First-principles data

* O6ReW (Pmma), F_O center (site 5 of 5), 1 out of 24: PW91 (remark: doubtful) density of states N(E) averaged over approximately EF ± 0.4 eV 0.152 states/eV per atom
* Bi2RuSr (C2/m), V_Bi^{×} center (8-fold site), supercell size: 32 atoms, reference: pure elements: PBEsol (remark: doubtful) formation enthalpy 1.08 eV